Task: estimate the hybrid DFT (HSE06) result for a (100) slab of RbMgAgTe2 in I-4m2 (11.2 Å film).
Answer: mean nearest-neighbor separation 2.942 angstrom, slab thickness d between the centres of the outermost atoms 9.780 angstrom and shortest interatomic distance d_min 2.680 angstrom

Task: estimate the HSEsol result for neutral v_Cs in CsFe2S3 in C2/m (24-atom cell) (remark: doubtful: the run may have ended in a false, metastable or unconverged electronic or spin state).
Answer: computed largest energy gap near the Fermi level 2.071 eV, computed energy of the lowest unoccupied state relative to the highest occupied state 0.000 eV and total magnetization of the cell 0.000 μB

Task: estimate the DFT (LDA) result for a (100) slab of AgCuTl2Cl6 in I4/mmm (13.7 Å film) (remark: doubtful).
Answer: workfunction 6.53 eV

Q: What does SCAN give for a neutral Tc-on-Tl antisite in Tl2TcCl6 in Fm-3m (36-atom cell) (remark: doubtful: the average over energy may be far from the value at the Fermi level itself, and can even change the other way)?
A: The DOS near E_F (about ±0.4 eV) is 0.937 states/eV per atom.

Task: estimate the PET-MAD-S 1.6 (machine-learned potential) result for RuPdGa2 in P4/mmm.
Answer: single-crystal elastic constant C44 71.76 GPa, Poisson's ratio (Voigt–Reuss–Hill average) 0.312, isotropic aggregate V_P 5.164 km/s, shear sound speed (polycrystalline) 2.700 km/s and Debye characteristic temperature from elastic data 374.8 K

Q: What does DFT (PBEsol) give for Ta_Ca in CaCu2Zn3 in P6/mmm (1 in 6)?
A: The DOS near E_F (about ±0.4 eV) is 0.425 states/eV per atom.

Task: estimate the DFT (LDA) result for neutral v_In in a sheet of InSiS3 (30-atom cell, from the pure elements) (remark: doubtful: it includes the strain energy of another functional's geometry).
Answer: defect formation energy 1.68 eV

Task: estimate the PET-OMAD-S (machine-learned potential) result for a (11-20) slab of In2Ga2P3As in P3m1 (10.1 Å film).
Answer: specific surface energy 0.55 J/m2

Task: estimate the PET-OMAD-S (machine-learned potential) result for a (110) slab of Au2Ag7Ga2 in C2/m (13.9 Å film).
Answer: specific surface energy 0.90 J/m2

Q: What does DFT (r2SCAN) give for a (10-10) slab of Au2In6Sn in P-3m1 (16.1 Å film)?
A: The specific surface energy is 0.61 J/m2.

Q: What does DFT (PBEsol) give for NaLiCaBr4 in Cm?
A: The CBM effective mass is 0.34 m_e.

Task: estimate the DFT (r2SCAN) result for Ta_Zr in MgZrAu6 in C2/m (1 in 4).
Answer: DOS near E_F (about ±0.4 eV) 0.339 states/eV per atom